crystal  symmetry  case  method  result  measured
Sr5Pt2Cu2Sb4Cl2  R-3m  (0001) surface  r2SCAN+rVV10  work function Φ 4.30 eV  -
Rb3GdMgHfO6  C2  (10-1) facet  r²SCAN  E_surf 0.50 J/m²  -
YPt6O8  Pm-3  -  r²SCAN  compression modulus 210 GPa  -
Pd5Pb3  C2/c  (010) facet  r²SCAN  E_surf 0.89 J/m²  -
Na5O2(OH)  Cmc21  -  r2SCAN+rVV10  compression modulus 39 GPa  -
SrBeI4  I41/amd  -  r2SCAN+rVV10  E_form -1.24 eV atom⁻¹  -
tantalum(V) oxide  I41/amd  -  r²SCAN  calculated density 7.59 g/cm³; energy relative to competing phases -109 meV/atom; atomization energy per atom 7.35 eV atom⁻¹  Ta2O5 (rhombic): cohesive energy = 7.1745 eV per atom (0 K); Ta2O5 (tetragonal (high)): density = 8.5 g/cm³
Ti4GaGe3Sb3Te  Pm  -  r²SCAN  compression modulus 99 GPa  -
W8Mo2N11  Cmmm  -  r²SCAN  E_form -0.40 eV atom⁻¹  -
tricobalt boride  Pnma  (121) facet  r²SCAN  E_surf 2.64 J/m²  -
Ra3ZnTe4  Pnma  neutral missing zinc atom  r2SCAN+rVV10  net moment change per monovacancy (ΔM_vac) 0.00 μB  -
PbVO4  C2/c  -  r2SCAN+U  modulus of elasticity in shear 26 GPa; Young's modulus (Y) 67 GPa  -